First-principles data

compound, space group, case, functional, remark, result
ordered In0.5Al0.5Se(11-20) surface, "R3m, no. 160", film thickness 3.7 Å, r²SCAN-L, -, ionization potential 5.67 eV
ScRhSi3, "Cmmm, no. 65", -, r²SCAN+D3(BJ)+SOC, -, DOS near EF (about ±0.4 eV) 0.403 states/eV per atom
CuInSiTe4, I-4, "S substituting for Te, 1 in 20", B3PW91, -, computed widest DOS gap near the Fermi level EF 2.209 eV; computed energy gap between occupied and unoccupied states 2.209 eV
CuAl2Se4, "P-42m, no. 111", -, LDA, -, DOS near EF (about ±0.4 eV) 0.467 states/eV per atom
La3Ta2N6(101) surface, "I4/mmm, no. 139", film thickness 11.9 Å, HISS, -, electron work function 2.18 eV
Zr4NiCu, "I422, no. 97", -, PBEsol, -, DOS near EF (about ±0.4 eV) 1.146 states/eV per atom
BaMnP2S8, "P-3, no. 147", -, MACE-MPA-0 (machine-learned potential), -, single-crystal elastic constant C44 15.68 GPa; Poisson's ratio (Hill) 0.213; polycrystalline longitudinal sound velocity 4.049 km/s; vt (polycrystal) 2.445 km/s; θD from the mean sound velocity 287.0 K
Sc4AsS2, "P21/m, no. 11", -, r²SCAN+D3(BJ), -, DOS near EF (about ±0.4 eV) 0.544 states/eV per atom
Ti4VIr3(100) surface, "I4/mmm, no. 139", film thickness 8.7 Å, PET-OMat-S (machine-learned potential), -, surface formation energy 2.05 J m-2
CrIr3, Pm-3m, -, r2SCAN, -, DOS near EF (about ±0.4 eV) 0.688 states/eV per atom; spin polarisation near the Fermi level 36.15 %; largest on-site spin moment 2.389 μB
BiGaO3(001) surface, "P21/c, no. 14", film thickness 7.5 Å, HSE06, -, average nearest-neighbour interatomic distance 1.926 Å; vertical distance between the film's topmost and bottommost nuclei 6.298 Å; shortest interatomic contact 1.824 Å
ZrSeTe, -, "neutral Te vacancy in a sheet, vs. pure elements, 48 atoms/cell", PBEsol, -, energy of formation 1.96 eV
ordered Hf0.5Ti0.5S0.5Se1.5, -, "Ga-for-Ti substitution in a sheet, 1/6 substitution", PBEsol, -, electron work function 5.72 eV
2H-TaS2, -, "Mg-for-Ta substitution, 1/8 substitution", r²SCAN+D3(BJ), -, cell parameter a 3.347 Å; length of lattice vector c 12.06 Å; average distance from the impurity site to the 6 nearest atoms 2.543 Å; relative change in mean atomic volume 1.302 %
YLuBiSbO8, "C2, no. 5", -, r2SCAN, -, V/N 12.6 Å^3/atom
Pd2Cu2Sn, "C2/m, no. 12", -, PBEsol, -, DOS near EF (about ±0.2 eV) 0.387 states/eV per atom; G_Hill 32.37 GPa; VRH Young's modulus 90.93 GPa; Poisson's ratio (Hill) 0.404; polycrystalline longitudinal sound velocity 4.377 km/s; vt (polycrystal) 1.754 km/s
rutile MgF2(110) surface, -, film thickness 13.1 Å, r²SCAN+D4, -, surface formation energy 0.85 J m-2
ordered Mo0.5W0.5Ni2Si3, "Pm, no. 6", -, WC, -, DOS near EF (about ±0.4 eV) 0.265 states/eV per atom
CrRhAs(10-10) surface, "P-62m, no. 189", film thickness 11.1 Å, AM05, not the ground state, electron work function 4.06 eV
Y2IrNiAl, "Imm2, no. 44", -, HSE06, -, DOS near EF (about ±0.4 eV) 0.531 states/eV per atom
Pt3PdSe8, R-3m, -, rVV10, -, DOS near EF (about ±0.4 eV) 0.227 states/eV per atom; G_Hill 14.65 GPa; VRH Young's modulus 39.54 GPa; single-crystal elastic constant C11 117.5 GPa; single-crystal elastic constant C12 45.69 GPa; single-crystal elastic constant C13 19.97 GPa
ordered MoS0.5Se0.5Te, "P1, no. 1", "I-for-Se substitution, 1/6 substitution", HLE16, -, computed widest DOS gap near the Fermi level EF 0.789 eV; computed energy gap between occupied and unoccupied states 0.000 eV
Mg4TeSeCl4, C2/m, -, r²SCAN+D4, -, mh* (harmonic average over directions) 0.411 m_e
Ca3ZnAl3Ge2, P-62m, "(10-10) surface, 18.1 Å film", HSE06, doubtful: it includes the strain energy of another functional's geometry, surface formation energy 0.92 J m-2
Nb8CN4, "P4/mmm, no. 123", -, PET-MAD-S 1.6 (machine-learned potential), -, E_form -0.97 eV/atom
SrTiSb2, "R-3m, no. 166", -, r²SCAN-L, doubtful: it includes the strain energy of another functional's geometry, E_form -0.76 eV/atom
Mg5Zr4(100) surface, "I4/mmm, no. 139", film thickness 9.8 Å, WC, doubtful, DOS near EF (about ±0.2 eV) 0.728 states/eV per atom
Ba2HfSe4, I4/mmm, -, r²SCAN+D3(BJ), -, E_form -2.05 eV/atom
YNi4GaAl2(10-10) surface, "R-3m, no. 166", film thickness 4.6 Å, HSEsol, -, electron work function 4.02 eV
Hf3CoGa3, C2/m, -, r2SCAN, -, shortest interatomic contact 2.338 Å
vacancy-ordered double perovskite K2TiCl6, Fm-3m, "(111) surface, 11.2 Å film", HISS, -, ionization potential 8.29 eV
LuZn2(110) surface, "Imma, no. 74", film thickness 7.3 Å, r2SCAN, -, average nearest-neighbour interatomic distance 2.632 Å; vertical distance between the film's topmost and bottommost nuclei 6.479 Å; shortest interatomic contact 2.501 Å